DFT results

Within AM05+U, ErGa3 (Pm-3m) (at 15 GPa) is found to have a density of states N(E) averaged over approximately EF ± 0.2 eV of 0.365 states/eV per atom, a Fermi-surface average of vF of 7.350 10⁵ m/s, a spin polarization near the Fermi level of -9.67 % and a maximum local spin moment of 2.978 μB.